Computed values

r²SCAN+rVV10 predicts that Bi substituting for Se (next to 3 Ti) in TiMoSe2Te2 (P3m1) (1 in 8) has a lattice constant a of 3.506 Å, a lattice constant c of 13.76 Å, a mean distance from the doped site to its 3 nearest neighbours of 2.899 Å and a change in volume per atom of 1.349 %.

r²SCAN+SOC gives neutral antisite Al on the Pt sublattice in orthorhombic SrPtCuAl5 (#44) (32-atom cell, from the pure elements) (remark: doubtful: it includes the strain energy of another functional's geometry) a formation energy of 3.09 eV.

r²SCAN predicts that cubic Mg3HgSe4 (#215) has a bulk modulus of 50 GPa.

r²SCAN gives monoclinic Pd3Au3InSb (#6) a bulk modulus of 137 GPa.

HSE predicts that In replacing Al (next to 6 Al, 3 Co, 2 Ni and 3 Rh) in trigonal RhCoNiAl3 (#156) (5.56% In) (remark: doubtful) has a net spin moment of the cell of 10.62 μB.

HSEsol gives Mg substituting for Zn in Zr2AuZn (I4/mmm) (1 in 8) a density of states within about 0.4 eV of the Fermi level of 0.797 states/eV per atom.

HISS predicts that an orthorhombic Pb3CdSeTe3(010) slab (#38) (22.0 Å film) (remark: doubtful: the cell's symmetry or starting geometry may have kept it from a lower structure) has a calculated smallest direct gap of 1.205 eV.

HSE gives cubic Ca2Sn (Fm-3m) (remark: doubtful: it includes the strain energy of another functional's geometry) a formation energy of -0.68 eV per atom.

PBEsol+DMFT predicts that a (0001)-cut slab of Ir4Co (about 11 Å thick ({111} on the underlying cubic axes)) has a largest lasting moment of a d shell in the paramagnet of 0.647 μB, a largest instantaneous moment of a d shell of 1.579 μB and a mass enhancement of the quasiparticles of 1.304.

HSE gives a monoclinic Ni4Au2Si7(001) slab (#12) (22.4 Å film) a density of states within about 0.2 eV of the Fermi level of 0.246 states/eV per atom.

r²SCAN predicts that an orthorhombic MgNiSn2(100) slab (#65) (4.6 Å film) has a mean distance to the nearest neighbour of 2.586 Å, a distance between the film's outermost nuclei of 2.302 Å and a shortest distance between two atoms of 2.584 Å.

HSE predicts that tetragonal PuOs2Si2 (#139) has a magnetic moment of 0.98 μB per atom.